DFT results

## La2RhAs2 [P6_3/mmc], (11-20) face, 8.5 Å thin film
PET-MAD-S 1.6 (machine-learned potential) results
surface formation energy: 1.11 J/m^2

## Ca2MgS3 [Immm]
GW (G₀W₀@PBEsol) results
theoretical band gap: 4.11 eV

## MoNi5 [Cmmm], (100) surface, 5.3 Å film
DFT-PBEsol results
surface formation energy: 2.84 J/m^2

## Ba2SrIn2As4 [C2/m], (010) surface, 6.5 Å film
DFT-r2SCAN results
surface formation energy: 0.64 J/m^2